Computed values

With r²SCAN+rVV10, we obtain for P63/mmc InSe(0001) on P43212 Y2Ge2O7(100) a work of separation of 0.38 J/m^2, a shortest distance across the interface of 2.20 Å and an interface dipole Δ of -0.10 eV.
With r²SCAN+rVV10, we obtain for the CuPN2(101)/CuAlTe2(001) interface a work of separation of 1.50 J/m^2, a shortest distance across the interface of 1.77 Å and an interface dipole Δ of -0.41 eV.
With r²SCAN+rVV10, we obtain for the ZrSi2(010)/SrTe(100) interface (remark: this method failed a lab check: work of separation) a work of separation of 0.85 J/m^2.
With r²SCAN+rVV10, we obtain for the TaC(100)/Ge4As2Te7(0001) interface (remark: this method failed a lab check: work of separation) a work of separation of 0.72 J/m^2.